Calculated properties

When Cd2Hg3S3Se2 (Imm2) (-2.4% biaxial strain in the (001) plane) is calculated with r²SCAN, the largest Hg–ligand distance in the first coordination shell is 2.655 Å and the perpendicular strain ε<sub>⊥</sub> along the (001) normal is 3.586 %.

When Y3Fe2In (P4/mmm) is calculated with r²SCAN (remark: doubtful: it relaxed to a cell whose proportions differ from the given one's by over 8%), the magnetic moment per atom is 0.62 μB/atom.

We ran PBEsol on Hf<sub>2</sub>N<sub>2</sub>Se (Immm) and found that its lowest zone-center optical phonon frequency (negative if imaginary) is 46.41 1/cm, its mean electronic dielectric constant ε<sub>∞</sub> is 8.307 and its static refractive index n(0) averaged over directions is 2.882.

When BaPtSb<sub>2</sub> (P2/m) (fixed BaPtAs<sub>2</sub> cell) is calculated with r²SCAN (remark: doubtful: two programs disagree under PBEsol), the free-carrier plasma energy averaged over all directions is 3.039 eV and the direction-averaged ρλ is 46.21 10⁻¹⁶ Ω m².